{"formula": "Ca2PdSi", "sg": "P21/m", "xc": "r2SCAN meta-GGA", "ρ [g/cc]": 3.61, "energy above the lowest-energy combination of other phases [meV/atom]": 51, "atomisation energy per atom [eV/atom]": 3.91, "N(E_F) [per eV per atom]": 0.28}
{"formula": "Na6Cu3Ti2GeO12", "sg": "Pc", "xc": "HSE06, on the structure from r2SCAN+U", "optical dielectric constant": 3.18}
{"formula": "BiNb3SbTe5", "sg": "Fmm2", "case": "(131) surface", "xc": "r2SCAN+rVV10", "remark": "may be polar", "surface energy [J/m^2]": 1.07}
{"formula": "V5MoGe2", "sg": "C2", "xc": "r2SCAN meta-GGA", "average volume per atom [Å³/atom]": 13.6}